{"formula": "amorphous InGaZnO4 of low density (5.24 g/cm³)", "case": "In atom (neighbours O at 2.05, 2.09, 2.13, 2.16 and 2.27 Å; nearest metal Ga at 2.88 Å; 3.35 Å from the defect) at an O vacancy holding two H (charge +1; as two H on metals; the missing O was bonded to 2 Ga and 2 Zn; nearest metals Ga at 1.8 Å, Zn at 2.1 Å, Ga at 2.7 Å, Zn at 3.0 Å and Zn at 3.6 Å)", "xc": "LAK on r²SCAN geometries", "remark": "a learned potential made the glass; the structure isn't a minimum in HSE06; this form is never the stable one in HSE06", "local s spin magnetization inside the PAW sphere [electrons]": -0.002, "p contribution to the atom's net spin in its projector augmented-wave (PAW) sphere [electrons]": -0.002, "net spin of d character in the atom's projector augmented-wave sphere [electrons]": 0.000}
{"formula": "fcc-Ir(111)/N/fcc-Ir(111) with an interfacial N areal density of 12.1 nm⁻²", "case": "layers listed bottom to top, parallel close-packed rows, the two electrodes aligned", "xc": "r2SCAN", "remark": "an idealized interface", "q_Bader(N), interlayer average [e]": -0.87, "d_min(N-Ir) [Å]": 1.96}